We ran hybrid DFT (HSE06) on Au substituting for Pt in Pt2In3 (P-3m1) (1 in 18) and found that its substitutional energy is 1.10 eV.
We ran WC on Al substituting for Ge in Sr2Cu3Ga4Ge (P-4m2) (1 in 4) (remark: doubtful: it includes the strain energy of another functional's geometry) and found that its substitutional energy is -0.11 eV.
We ran r²SCAN+rVV10 on In substituting for Ta in 1T-TaS2 (P-3m1) (1 in 9) and found that its substitutional energy is 2.37 eV.
We ran PET-MAD-S 1.6 (machine-learned potential) on Al substituting for Si in CaRh2Si2 (I4/mmm) (1 in 10) and found that its substitutional energy is 0.43 eV.
When a Nb atom occupying a Ta lattice site (site 1 of 2) in orthorhombic Ta$_3$Mo$_{13}$ (Amm2) (1 in 6) is calculated with DFT (r2SCAN), the substitutional energy is 0.16 eV.
We ran rVV10 on a Lu atom occupying an Y lattice site in cubic YHfCo$_4$ (F$\bar{4}$3m) (1 in 4) (remark: doubtful: it includes the strain energy of another functional's geometry) and found that its substitutional energy is -0.39 eV.
When a Ba atom occupying a Sr lattice site in infinite-layer SrCuO$_2$ (P4/mmm) (1 in 8) is calculated with AM05 (remark: doubtful: it includes the strain energy of another functional's geometry), the substitutional energy is 0.62 eV.
We ran SevenNet-0 (machine-learned potential) on a Cr atom occupying a Si lattice site (9-fold site) in orthorhombic Nb$_5$Si$_3$ (pentaniobium trisilicide) (Fmmm) (1 in 12) and found that its substitutional energy is 2.00 eV.
We ran AM05 on a Se atom occupying a Ge lattice site in lithium niobate-type zinc metagermanate (1 in 8) (remark: doubtful: it includes the strain energy of another functional's geometry) and found that its substitutional energy is 4.22 eV.
When a P atom occupying a Sb lattice site (5-fold site) in orthorhombic Sr$_2$Ir$_4$SnSb$_3$ (C222) (1 in 9) is calculated with SevenNet-l3i5 (machine-learned potential), the substitutional energy is -0.53 eV.
We ran r²SCAN+SOC on a Ga atom occupying a Si lattice site (site 1 of 3) in orthorhombic Y$_2$FePt$_3$Si$_4$ (C222) (1 in 12) (remark: doubtful: it includes the strain energy of another functional's geometry) and found that its substitutional energy is 0.08 eV.
When Ba substituting for Cs in CsHF (C2/m) (1 in 8) is calculated with DFT (PBEsol), the substitutional energy is -0.47 eV.
We ran DFT (r2SCAN) on a Zn atom occupying an Al lattice site (site 1 of 2) in monoclinic Ga$_3$AlN$_3$As (Cm) (1 in 4) and found that its substitutional energy is 1.73 eV.
When a F atom occupying an O lattice site in monoclinic Rb$_2$BaO$_2$ (C2/m) (1 in 14) is calculated with vdW-DF-cx (remark: doubtful: it includes the strain energy of another functional's geometry), the substitutional energy is -1.86 eV.
We ran r²SCAN+SOC on a Ge atom occupying a C lattice site in orthorhombic LuB$_2$C (Pbam) (1 in 8) (remark: doubtful: it includes the strain energy of another functional's geometry) and found that its substitutional energy is 3.90 eV.
When an As atom occupying a Sn lattice site in antiperovskite Sr$_3$SnO (1 in 7) is calculated with hybrid DFT (HSE06) (remark: doubtful: it includes the strain energy of another functional's geometry), the substitutional energy is -0.02 eV.
When Rh substituting for Bi in rhombohedral BiAlO3 (R3c) (1 in 8) is calculated with DFT-LDA (remark: doubtful: it includes the strain energy of another functional's geometry), the substitutional energy is 3.27 eV.
When Cl substituting for F in K2PdF4 (P4/mmm) (1 in 16) is calculated with mBEEF (remark: doubtful: it includes the strain energy of another functional's geometry), the substitutional energy is 1.57 eV.
We ran r²SCAN+D3(BJ)-ATM on a Sc atom occupying a Hf lattice site in tetragonal HfGeO$_4$ (hafnium germanate) (P4/nbm) (1 in 8) (remark: doubtful: it includes the strain energy of another functional's geometry) and found that its substitutional energy is 2.78 eV.
We ran BEEF-vdW on an In atom occupying a Ni lattice site in beta-nickel monoaluminide (1 in 16) (remark: doubtful) and found that its substitutional energy is 3.17 eV.
We ran MACE-MPA-0 (machine-learned potential) on an Au atom occupying a Zr lattice site in tetragonal ZrS (zirconium monosulfide) (P4/nmm) (1 in 16) and found that its substitutional energy is 2.41 eV.
We ran DFT (PBEsol) on a Cs atom occupying a Rb lattice site in tetragonal Rb$_2$TeO$_2$F$_4$ (I4/m) (1 in 8) and found that its substitutional energy is -0.05 eV.
We ran DFT (PBEsol) on a Mn atom occupying a Zr lattice site in WC-type zirconium monotelluride (1 in 18) and found that its substitutional energy is 2.80 eV.
When Fe substituting for Ir in D019 WIr3 (P63/mmc) (1 in 18) is calculated with r²SCAN+rVV10, the substitutional energy is 0.44 eV.
We ran optB86b-vdW on an As atom occupying a Si lattice site in tetragonal CeMo$_2$CSi$_2$ (P4/mmm) (1 in 8) (remark: doubtful: it includes the strain energy of another functional's geometry) and found that its substitutional energy is 0.16 eV.
When a Ru atom occupying a Ni lattice site in beta1-trinickel silicide (1 in 24) is calculated with hybrid DFT (HSE06), the substitutional energy is 0.84 eV.
We ran N12 on a Lu atom occupying a La lattice site in rhombohedral BaLa$_2$RuO$_6$ (R$\bar{3}$) (1 in 8) (remark: doubtful: it includes the strain energy of another functional's geometry) and found that its substitutional energy is 0.29 eV.
When a vanadium atom occupying a Si lattice site (site 5 of 5) in triclinic CaSi$_2$O$_5$ (1 in 8) is calculated with DFT (PBEsol), the substitutional energy is 2.22 eV.
When Sb substituting for Ge (site 1 of 2) in YGe2NbO8 (I-4m2) (1 in 6) is calculated with WC (remark: doubtful: it includes the strain energy of another functional's geometry), the substitutional energy is 3.14 eV.
When a P atom occupying a Se lattice site (site 3 of 3) in monoclinic TiSe$_3$ (titanium triselenide) (P2$_1$/m) (1 in 24) is calculated with r²SCAN+D3(BJ), the substitutional energy is 1.75 eV.
We ran DFT (r2SCAN) on a Sc atom occupying a vanadium lattice site in tetragonal Ta$_2$VO$_6$ (P4$_2$/mnm) (1 in 4) (remark: not the ground state) and found that its substitutional energy is -2.37 eV.
When a W atom occupying a Ti lattice site in hexagonal Zr$_3$Ti$_2$Sb$_3$ (P6$_3$/mcm) (1 in 8) is calculated with r²SCAN+rVV10, the substitutional energy is 2.15 eV.